Crystal; Symmetry; Case; Method; Remark; Shortest Ag–F separation, defect charge -1 [angstrom]; Ag dopant offset from the lattice site at q = -1 [angstrom]; Shortest Ag–F separation, defect charge -2 [angstrom]; Ag dopant offset from the lattice site at q = -2 [angstrom]
α-AlF3; R-3c; Ag on Al's site; HSE; this charge state isn't settled; 2.04; 0.00; 2.23; 0.02